First-principles data

| Formula | Symmetry | Case | Method | Remark | Result |
|---|---|---|---|---|---|
| Ti2Ni4SnGa | P4/mmm | - | PBEsol | without LO-TO splitting | highest zone-center phonon 271 cm⁻¹ |
| YPdAl5 | P4/mmm | uniaxial [100] strain of +1% | r2SCAN+D3(BJ)-ATM | - | density of states within about 0.2 eV of the Fermi level 0.285 states/eV per atom; energy relative to the unstrained cell 1.086 meV/atom; uniaxial stress, positive in tension 1.920 GPa |
| NbMn2Te6 | C2/m | under biaxial strain of +0.8% in the (010) plane | HSE06 | - | density of states within about 0.2 eV of the Fermi level 0.433 states/eV per atom; spin polarisation near the Fermi level 37.81 %; largest spin moment on one atom 3.962 μB |
| NaSbO3 | Cmcm | uniaxial [010] strain of +2% | r2SCAN | - | longest distance from Sb to its first shell of neighbours 2.002 Å; mean transverse strain -0.401 % |